Simulation summary

crystal  space group  system  method  remark  result
LiAcBi  P4/nmm  -  r2SCAN+rVV10  -  largest atomic moment 0.11 μB; magnetisation 0.00 T; size of the spin polarisation at Fermi level 0.00 %; lead of parallel spins over the best other order -6 meV per magnetic atom
Mg2PN3  Cmc21  Cr on P's site  the study of a defect (r2SCAN, against HSE06's band edges)  -  defect's formation energy in mid-gap, under the growth that favours it 0.50 eV
MgHg4Te5  I-4m2  -  RPBE  +5.48 eV on another face  adsorption energy of C by RPBE 5.19 eV
Ca7CdTi8Te8O48  P312  -  r2SCANh  -  net moment 0.0 μB/atom
Tb2Ti2O5S2  I4/mmm  -  derived from HSE06, and from the study of doping limits (r2SCAN, against HSE06's band edges)  -  span between the two doping limits 2.28 eV
La2ZrO5  C2/c  -  r2SCAN  -  density 6.07 g/cm³; cohesive energy 7.19 eV/atom
Nb2Te2S  P21/m  -  r2SCAN+rVV10  -  shear modulus 40 GPa; Young's modulus 101 GPa
HgCdTe2  P-4m2  -  PBEsol  -  shear modulus 14 GPa; Young's modulus 38 GPa